compound  space group  system  theory  remark  result
ordered MgGe0.5Si0.5O3  P21/c, no. 14  (010) face, slab thickness = 7.6 Å  HSE06 hybrid DFT  -  ionisation energy 7.40 eV
ScTaO4 (scandium tantalate)  Cmmm, no. 65  -  B1WC  -  calculated band gap 3.96 eV
intermetallic CaMg8Rh4  I4/mmm, no. 139  -  OFR2  doubtful: the average over energy may be far from the value at the Fermi level itself, and can even change the other way  electronic DOS in a window of about ±0.4 eV centered on the Fermi energy 0.525 states/eV per atom
Ge2Bi2STe4  R3m, no. 160  V(Ge) (q = 0) (next to 3 Te), 36 atoms/cell  r2SCAN meta-GGA  doubtful  total magnetization of the cell 0.029 μB
Zr4NS  I41md, no. 109  -  GGA-PBEsol  -  formation energy -1.22 eV atom⁻¹
CsHSe  R3m, no. 160  V(Se) (q = 0), 36 atoms/cell  HSE06 hybrid DFT  -  calculated maximum gap around the Fermi energy 3.184 eV; calculated energy of the lowest unoccupied state relative to the highest occupied state 3.184 eV
ordered Y3In0.75Al0.25  P4/mmm, no. 123  V(Y) (q = 0) (site 1 of 5), 32 atoms/cell  HSE06 hybrid DFT  -  electronic DOS in a window of about ±0.4 eV centered on the Fermi energy 1.027 states/eV per atom
ordered BaSrZn0.5Hg0.5Bi2  Cm, no. 8  -  HSE06 hybrid DFT  doubtful: it includes the strain energy of another functional's geometry  ΔE_mix vs. Cmc21 BaSrZnBi2 and Cmc21 BaSrHgBi2 0.939 meV/atom
Hf2Zr2MoC5 (hafnium zirconium molybdenum carbide)  R3m, no. 160  V(Zr) (q = 0) (site 2 of 2), 30 atoms/cell  HSEsol  -  electronic DOS in a window of about ±0.4 eV centered on the Fermi energy 0.330 states/eV per atom
Ge2ZrF8  C2/m, no. 12  two-dimensional crystal, number of layers: 3  rVV10  -  E_vac − E_CBM 2.84 eV
SrZnGa2  Cmcm  (010) surface, 10.6 Å film  GGA-PBEsol  -  γ_surf 0.68 J m⁻²
ordered W0.5Mo0.5STe  P2/m, no. 10  two-dimensional crystal, number of layers: 3  r2SCAN+D3(BJ)-ATM  doubtful  E_vac − E_CBM 3.39 eV